Computed values

Compound  Symmetry  Method  Formation energy per atom [eV per atom]
tetragonal rubidium calcium tantalate  P4/mmm, No. 123  DFT (r2SCAN)  -3.14
monoclinic Pt5PdTe12  C2/m, No. 12  r2SCAN+rVV10  -0.40
hexagonal Mo4Zr9S  P6_3/mmc, No. 194  DFT (r2SCAN)  -0.30
monoclinic La2CaSr3Te6  C2/m, No. 12  r2SCAN+rVV10  -1.92
tetragonal PmOI  P4/nmm, No. 129  r2SCAN+rVV10  -3.01
orthorhombic BiInTi  Fddd, No. 70  DFT (r2SCAN)  -0.12
monoclinic MgBaS2  P2_1/c, No. 14  r2SCAN+rVV10  -2.02
monoclinic AlMnLi2O4  P2_1/c, No. 14  r2SCAN+U  -2.55